Computed values

Formula  System  Theory  Remark  Clamped-ion elastic constant C33 [GPa]
Mg-V co-doped wurtzite AlN with 33.3% Mg and 16.7% V on the cation sites  unstressed single-domain crystal, disorder represented by a single Al24Mg16V8N48 quasirandom cell  r2SCAN+rVV10  -  380
polar o-ZrO2 with 3.12% of the cations replaced by Sr and 1.56% of the O sites left vacant as compensation  film orientation (001), biaxial strain -2%, alloy model: one Zr31SrO63 SQS, domain state: single, tensor axes: 1 = long axis, 3 = P direction from the fluorite reference  r2SCAN+rVV10  -  425
polar o-Hf0.5Zr0.5O2 with 6.25% of the cations replaced by Sc and 1.56% of the O sites left vacant as compensation  film orientation (001), biaxial strain -3%, alloy model: one Hf15Zr15Sc2O63 SQS, domain state: single, tensor axes: 1 = long axis, 3 = P direction from the fluorite reference  r2SCAN+rVV10  -  462
wurtzite AlN doped with 41.7% Sc on the cation sites  (0001) film, -1% biaxial strain, one Al28Sc20N48 SQS, single-domain  r2SCAN+rVV10  -  350
polar orthorhombic (Pca21) Hf0.5Zr0.5O2 with Ba on 3.12% of the cation sites and compensating vacancies on 1.56% of the O sites  (001) film at -3% biaxial strain, one quasi-random Zr16Hf15BaO63 cell, single domain, axis 1 the long one and 3 along the polarization as counted from fluorite  r2SCAN+rVV10  -  443
wurtzite GaN with Sb on 33.3% of the cation sites  stress-free, one quasi-random Ga32Sb16N48 cell, single domain  r2SCAN+rVV10  -  321
Pca2_1 ZrO2:(Y,Ga) with 6.25% Y and 6.25% Ga on the cation sublattice and 3.12% charge-compensating V_O on the O sublattice  mechanically free, single Zr28Y2Ga2O62 SQS, monodomain, long axis as 1, polarization as 3, sign of P taken from the fluorite reference  r2SCAN+rVV10  -  426
polar orthorhombic (Pca21) Hf0.5Zr0.5O2 with V on 6.25% of the cation sites and N on 3.12% of the anion sites  stress-free, one quasi-random Hf15Zr15V2O62N2 cell, single domain, axis 1 the long one and 3 along the polarization as counted from fluorite  r2SCAN+rVV10  -  438
Ce-alloyed polar Pca2₁ ZrO2 with Ce on 6.25% of cation sites  film orientation (001), biaxial strain -3%, alloy model: one Zr30Ce2O64 SQS, domain state: single, tensor axes: 1 = long axis, 3 = P direction from the fluorite reference  r2SCAN+rVV10  -  439
wurtzite Al0.67Sc0.33N with Hf on 12.5% of the cation sites and compensating vacancies on 4.17% of the cation sites  stress-free, one quasi-random Al24Sc16Hf6N48 cell, single domain  r2SCAN+rVV10  -  349
polar o-Hf0.5Zr0.5O2 with 6.25% of the cations replaced by Ba and 3.12% of the O sites left vacant as compensation  film orientation (111), biaxial strain +2%, alloy model: one Hf15Zr15Ba2O62 SQS, domain state: single, tensor axes: 1 = long axis, 3 = P direction from the fluorite reference  r2SCAN+rVV10  the polar phase is strongly distorted  418
wurtzite AlN doped with 33.3% La on the cation sites  (0001) film, -3% biaxial strain, one Al32La16N48 SQS, single-domain  r2SCAN+rVV10  -  359
polar orthorhombic (Pca21) HfO2 with Gd on 12.5% of the cation sites and compensating vacancies on 3.12% of the O sites  (001) film at -2% biaxial strain, one quasi-random Hf28Gd4O62 cell, single domain, axis 1 the long one and 3 along the polarization as counted from fluorite  r2SCAN+rVV10  -  454
polar orthorhombic (Pca21) ZrO2 with Gd on 12.5% of the cation sites, Ge on 6.25% of the cation sites and compensating vacancies on 3.12% of the O sites  stress-free, one quasi-random Zr26Gd4Ge2O62 cell, single domain, axis 1 the long one and 3 along the polarization as counted from fluorite  r2SCAN+rVV10  the polar phase is strongly distorted  415
polar orthorhombic (Pca21) ZrO2 with Y on 12.5% of the cation sites, Ge on 6.25% of the cation sites and compensating vacancies on 3.12% of the O sites  stress-free, one quasi-random Zr26Y4Ge2O62 cell, single domain, axis 1 the long one and 3 along the polarization as counted from fluorite  r2SCAN+rVV10  the polar phase is strongly distorted  418
Ca-Hf co-doped wurtzite Al0.67Sc0.33N with 8.33% Ca and 8.33% Hf on the cation sites  unstressed single-domain crystal, disorder represented by a single Al24Sc16Hf4Ca4N48 quasirandom cell  r2SCAN+rVV10  -  329
polar o-ZrO2 with 6.25% of the cations replaced by Al and 1.56% of the O sites left vacant as compensation  film orientation (001), biaxial strain -2%, alloy model: one Zr30Al2O63 SQS, domain state: single, tensor axes: 1 = long axis, 3 = P direction from the fluorite reference  r2SCAN+rVV10  -  457
Pca2_1 HfO2:(Al,Sc) with 6.25% Al and 6.25% Sc on the cation sublattice and 3.12% charge-compensating V_O on the O sublattice  mechanically free, single Hf28Al2Sc2O62 SQS, monodomain, long axis as 1, polarization as 3, sign of P taken from the fluorite reference  r2SCAN+rVV10  -  465
polar o-ZrO2 with 6.25% of the cations replaced by La and 1.56% of the O sites left vacant as compensation  film orientation (001), biaxial strain -3%, alloy model: one Zr30La2O63 SQS, domain state: single, tensor axes: 1 = long axis, 3 = P direction from the fluorite reference  r2SCAN+rVV10  -  427
polar orthorhombic (Pca21) ZrO2 with Lu on 18.8% of the cation sites and compensating vacancies on 4.69% of the O sites  stress-free, one quasi-random Zr26Lu6O61 cell, single domain, axis 1 the long one and 3 along the polarization as counted from fluorite  r2SCAN+rVV10  the polar phase is strongly distorted  424
wurtzite AlN doped with 41.7% Sc on the cation sites  unstressed single-domain crystal, disorder represented by a single Al28Sc20N48 quasirandom cell  r2SCAN+rVV10  -  338
polar o-ZrO2 with 6.25% of the cations replaced by Gd and 1.56% of the O sites left vacant as compensation  film orientation (001), biaxial strain -2%, alloy model: one Zr30Gd2O63 SQS, domain state: single, tensor axes: 1 = long axis, 3 = P direction from the fluorite reference  r2SCAN+rVV10  -  447
polar o-ZrO2 with 12.5% of the cations replaced by Gd and 3.12% of the O sites left vacant as compensation  film orientation (111), biaxial strain 0%, alloy model: one Zr28Gd4O62 SQS, domain state: single, tensor axes: 1 = long axis, 3 = P direction from the fluorite reference  r2SCAN+rVV10  a more distorted form of the stress-free polar phase is lower  410
polar o-ZrO2 with 9.38% of the cations replaced by Mg and 4.69% of the O sites left vacant as compensation  mechanically free, single Zr29Mg3O61 SQS, monodomain, long axis as 1, polarization as 3, sign of P taken from the fluorite reference  r2SCAN+rVV10  a more distorted form of the stress-free polar phase is lower  422
Pca2_1 HfO2:(La,Ti) with 12.5% La and 6.25% Ti on the cation sublattice and 3.12% charge-compensating V_O on the O sublattice  mechanically free, single Hf26La4Ti2O62 SQS, monodomain, long axis as 1, polarization as 3, sign of P taken from the fluorite reference  r2SCAN+rVV10  the polar phase is strongly distorted  423
polar o-Hf0.5Zr0.5O2 with 3.12% of the cations replaced by Ca and 1.56% of the O sites left vacant as compensation  film orientation (001), biaxial strain -2%, alloy model: one Zr16Hf15CaO63 SQS, domain state: single, tensor axes: 1 = long axis, 3 = P direction from the fluorite reference  r2SCAN+rVV10  -  448
Te-alloyed polar Pca2₁ HfO2 with Te on 12.5% of cation sites  mechanically free, single Hf28Te4O64 SQS, monodomain, long axis as 1, polarization as 3, sign of P taken from the fluorite reference  r2SCAN+rVV10  -  429
Mg-Ta co-doped wurtzite AlN with 33.3% Mg and 16.7% Ta on the cation sites  unstressed single-domain crystal, disorder represented by a single Al24Mg16Ta8N48 quasirandom cell  r2SCAN+rVV10  -  379
polar orthorhombic (Pca21) ZrO2 with Sc on 12.5% of the cation sites and compensating vacancies on 3.12% of the O sites  stress-free, one quasi-random Zr28Sc4O62 cell, single domain, axis 1 the long one and 3 along the polarization as counted from fluorite  r2SCAN+rVV10  the polar phase is strongly distorted  433
N-doped Pca2₁ Hf0.5Zr0.5O2 with N substituting on 6.25% of the anion sublattice and compensating O vacancies on 3.12% of O sites  mechanically free, single Hf16Zr16O58N4 SQS, monodomain, long axis as 1, polarization as 3, sign of P taken from the fluorite reference  r2SCAN+rVV10  -  456
polar orthorhombic (Pca21) ZrO2 with Si on 6.25% of the cation sites  (001) film at -3% biaxial strain, one quasi-random Zr30Si2O64 cell, single domain, axis 1 the long one and 3 along the polarization as counted from fluorite  r2SCAN+rVV10  -  426